Simulation summary

## bare (0001) β-Si3N4, surface Si atom (bonded to 3 N, and to O of the adsorbate; 1.7 Å below the adsorbate-free surface's top heavy atom; one of 2 alike) beside reacted O3 (split into O (on Si) and O2 (on N and Si)), coverage 0.67 per nm²
PBEsol ΔSCF on r2SCAN+rVV10 geometries results
remark: its lab check passed, but had no case like this; the surface is metastable, as it has a lower form; other products may be lower
core-level Si 2p3/2 binding energy (from the vacuum level of the adsorbate-free surface, calibrated to one measured line): 107.14 eV
core-level Si 2p3/2 binding-energy shift (relative to the substrate's own line): 0.41 eV

## amorphous SiO2 with 4.1 OH groups/nm², surface Si atom (bonded to 3 O, and to O of the adsorbate; 3.4 Å below the adsorbate-free surface's top heavy atom) beside adsorbed atomic O, coverage 0.69 per nm²
r2SCAN ΔSCF on r2SCAN+rVV10 geometries results
remark: its lab check passed, but had no case like this; one small patch, and a learned potential made the glass; the surface is metastable, as it has a lower form; a bond of the surface opens
core-level Si 2p3/2 binding energy (from the vacuum level of the adsorbate-free surface, calibrated to one measured line): 108.97 eV
core-level Si 2p3/2 binding-energy shift (relative to the substrate's own line): 0.11 eV
initial-state part of the Si 2p3/2 shift (relative to the substrate's own line): 0.07 eV
final-state (screening) part of the Si 2p3/2 shift (relative to the substrate's own line): 0.04 eV

## dimerized Si(100) (2×1) with a monolayer of H, one on each dimer atom, surface Si atom (bonded to 3 Si, and to Ga of the adsorbate; level with the adsorbate-free surface's top heavy atom) beside the adsorbed product of the step Si-H* + GaMe3 → Si-GaMe2* + CH4, coverage 0.85 per nm²
PBEsol ΔSCF on r2SCAN+rVV10 geometries results
remark: its lab check passed, but had no case like this; the product may have lower forms
core-level Si 2p3/2 binding energy (from the vacuum level of the adsorbate-free surface, calibrated to one measured line): 103.88 eV
core-level Si 2p3/2 binding-energy shift (relative to the substrate's own line): -0.12 eV

## clean NiSi(010) slab (Miller indices referred to the Pnma cell with b shortest), surface Si atom (bonded to 4 Ni and Si, and to C of the adsorbate; 0.1 Å above the adsorbate-free surface's top heavy atom) beside intact adsorbed CO2, coverage 0.89 per nm²
r2SCAN ΔSCF on r2SCAN+rVV10 geometries results
remark: its lab check passed, but had no case like this; the thin slab distorts; the surface is metastable, as it has a lower form
core-level Si 2p3/2 binding energy (from the Fermi level, calibrated to one measured line): 99.21 eV
core-level Si 2p3/2 binding-energy shift (relative to the substrate's own line): -0.36 eV
initial-state part of the Si 2p3/2 shift (relative to the substrate's own line): -0.35 eV
final-state (screening) part of the Si 2p3/2 shift (relative to the substrate's own line): -0.01 eV

## pristine CoSi2(111) terminated by a complete Si–Co–Si triple layer, surface Si atom (bonded to 3 Co and 2 Si, and to C and Mg of the adsorbate; level with the adsorbate-free surface's top heavy atom) beside intact adsorbed MgCp2, coverage 0.91 per nm²
PBEsol ΔSCF on r2SCAN+rVV10 geometries results
remark: its lab check passed, but had no case like this; partly dissociated, with a bond stretched by over 18%
core-level Si 2p3/2 binding energy (from the Fermi level, calibrated to one measured line): 99.47 eV
core-level Si 2p3/2 binding-energy shift (relative to the substrate's own line): -0.11 eV